First-principles data

| compound | system | functional | remark | lower limit of log10 of the uptake-rate ratio Mo(110)/SiO2 at 150 °C | lower limit of log10 of the uptake-rate ratio Mo(110)/SiO2 at 250 °C | lower limit of log10 of the uptake-rate ratio Mo(110)/SiO2 at 350 °C | upper limit of log10(R_Mo(110)/R_SiO2) for uptake at 150 °C | upper limit of log10(R_Mo(110)/R_SiO2) for uptake at 250 °C | upper limit of log10(R_Mo(110)/R_SiO2) for uptake at 350 °C |
|---|---|---|---|---|---|---|---|---|---|
| bare Mo(110) versus amorphous SiO2 with 4.1 OH per nm² | initial uptake of tricarbonyl(cycloheptatriene)molybdenum after the inhibitor aniline (100 Pa; a full layer wherever it stays), precursor at 10 Pa | transition-state theory on rev-vdW-DF2//r2SCAN+rVV10 (no better than guessing on published processes) | this method missed its lab check on sticking probabilities; first steps on ideal surfaces, not a film's selectivity; one patch of a glass that a learned potential made; the limits are for a further step that takes 1 s or no time; the slab has a lower form; this approach missed its lab check on selectivity; uptake on Mo(110) is rough; uptake on SiO2 may be too low | -18.5 | -15.5 | -14.1 | -16.8 | -11.7 | -8.9 |